DFT results

Q: What does GW (G0W0@HSE06) give for Cs2KHS2O8 in C2/m?
A: The calculated smallest valence-to-conduction band gap at the same k-point is 8.809 eV.

Task: estimate the GLLB-SC result for orthorhombic Ga2 Na2 Se1 Te3 in Fmm2.
Answer: calculated smallest valence-to-conduction band gap at the same k-point 1.264 eV

Q: What does HSE06+D3 give for hexagonal Br2 F1 La1 in P6$_{3}$/mmc?
A: The calculated smallest valence-to-conduction band gap at the same k-point is 5.097 eV.

Task: estimate the DD-RSH-CAM result for rhombohedral Li1 O6 Sc1 Ti2 in R3.
Answer: calculated smallest valence-to-conduction band gap at the same k-point 6.161 eV